compound; symmetry; theory; net magnetization [μB per atom]
rhombohedral Sn5Te6; R-3m, no. 166; DFT (r2SCAN); 0.0
tetragonal Cu2MoO4; I41/amd, no. 141; r²SCAN+U; 0.0